DFT (LDA) run on BiTe (P-3m1), (0001) surface finished: work function = 4.81 eV
DFT (r2SCAN) run on La2SbO (001) surface (P4/nmm) finished: work function = 1.82 eV
r2SCAN+rVV10 run on Al4Ir5Ta (110) surface (P4/mmm) finished: work function = 5.09 eV
DFT (r2SCAN) run on In9Cu11 (310) surface (P2/m) finished: work function = 4.45 eV
DFT (r2SCAN) run on FeAl3 (P42/mnm), (111) surface, no spin finished: work function = 4.24 eV
DFT (r2SCAN) run on Pt2Rh5 (103) surface (I4/mmm) finished: work function = 4.91 eV
r2SCAN+rVV10 run on NiAgSn2 (P-3m1), (10-10) surface, no spin finished: work function = 4.44 eV
DFT (r2SCAN) run on Hf2Ti3Ge4 (Pnma), (101) surface finished: work function = 4.04 eV
DFT (r2SCAN) run on LaMn2Ge2 (I4/mmm), (112) surface finished: work function = 3.96 eV
DFT (r2SCAN) run on L12 PdCu3 (Pm-3m), (111) surface finished: work function = 4.78 eV
DFT (r2SCAN) run on Ga4Cr (110) surface (Im-3m), no spin finished: work function = 3.91 eV
r2SCAN+rVV10 run on Zr5Sn3 (P63/mcm), (10-10) surface finished: work function = 4.38 eV